DFT results

The reaction MoCl5 → MoCl4* + Cl* at a full inhibitor layer of pinacolborane (bound by HBpin → BC6H12O2* + ½ H2; 2.6 per nm²) on bare Mo(110) (1.54 nm² cell) was studied in rev-vdW-DF2//r2SCAN+rVV10 (remark: not checked against measurements; an unconfirmed saddle), where its transition-state level, with the zero of energy at the separated reactants equals -0.06 eV.
monoclinic (P21/c) Hf0.5Zr0.5O2 with Zn on 3.12% of the cation sites and compensating vacancies on 1.56% of the O sites (clamped to the polar phase's (001) plane at 0% biaxial strain, in its own lowest orientation, one quasi-random Zr16Hf15ZnO63 cell) was studied in r2SCAN (remark: not checked against measurements), where its shortest cell edge in the pseudocubic setting equals 5.049 angstrom, its pseudocubic lattice parameter b_pc, with a_pc ≤ b_pc ≤ c_pc equals 5.260 angstrom and its largest of the three pseudocubic cell lengths equals 5.298 angstrom.